DFT results

Ga2Al4O9 (space group P-3c1) by a fit to the RPA's screening (on r2SCAN's bands) → inverse range of the dielectric screening 1.49 Å⁻¹
NaAgScInO4 (space group P21/m) by a fit to the RPA's screening (on r2SCAN's bands) → inverse range of the dielectric screening 1.37 Å⁻¹
CsAgHfSe3 (space group P21/m) by a fit to the RPA's screening (on r2SCAN's bands) → inverse range of the dielectric screening 1.22 Å⁻¹
HgCd2Se2S (space group Cmc21) by a fit to the RPA's screening (on r2SCAN's bands) → inverse range of the dielectric screening 1.18 Å⁻¹
Ca2SeS (space group P-6m2) by a fit to the RPA's screening (on r2SCAN's bands) → inverse range of the dielectric screening 1.25 Å⁻¹
Mg2Zn16P6Se9 (space group F222) by a fit to the RPA's screening (on r2SCAN's bands) → inverse range of the dielectric screening 1.22 Å⁻¹
Sc3Ge6SbTe12 (space group P-1) by a fit to the RPA's screening (on r2SCAN's bands) → inverse range of the dielectric screening 1.19 Å⁻¹
Li3VO4 (space group I-42m) by a fit to the RPA's screening (on r2SCAN's bands) → inverse range of the dielectric screening 1.36 Å⁻¹